formula	symmetry	case	theory	Seebeck coefficient at room temperature and a carrier concentration of 1e+18 cm⁻³ [uV/K]	Seebeck coefficient at room temperature and a carrier concentration of 1e+19 cm⁻³ [uV/K]	Seebeck coefficient at room temperature and a carrier concentration of 1e+20 cm⁻³ [uV/K]	Seebeck coefficient at room temperature and a carrier concentration of 1e+21 cm⁻³ [uV/K]
ScB<sub>3</sub>O<sub>6</sub>	C2	holes in the valence band	HSE06 + spin-orbit coupling	603	405	215	68
Sc<sub>2</sub>SiS	R-3m	holes in the valence band	HSE06 + spin-orbit coupling	-4	-4	-4	-2
CaSn(PO<sub>4</sub>)<sub>2</sub>	C2/m	conduction-band electrons	HSE06 + spin-orbit coupling	-441	-248	-90	-26
Zn<sub>4</sub>InGaO<sub>7</sub>	P6<sub>3</sub>/mmc	holes in the valence band	r²SCAN + spin-orbit coupling	666	468	276	98